First-principles data

formula & system & theory & remark & result \\
\hline
a-InGaZnO (In:Ga:Zn = 10:1:1) & O atom (bonded to 3 In and 1 Ga at 2.10 to 2.17 Å), defect-free, quenched sample 2 & r²SCAN with semicore states & such values missed their lab check; a learned potential made the glass & quadrupole coupling C_Q of ¹⁷O 2.25 MHz \\
the gas-phase dissociative electron attachment e⁻ + Ga(GeH3)Cl2 → Ga(GeH3)Cl + Cl⁻ & - & ωB97M-V//ωB97X-D3(BJ) & not checked against measurements & thermochemical threshold energy at 0 K 0.64 eV \\